Calculated properties

GGA-PBEsol run on monoclinic AuBaBiSe3 (space group P21/m) finished: Debye temperature from elastic constants = 176.6 K
HSE run on triclinic AsIn6Sb5 (space group P-1), S_Sb (site 3 of 3), 1 in 10 finished: electronic DOS in a window of about ±0.4 eV centered on the Fermi energy = 0.425 states/eV per atom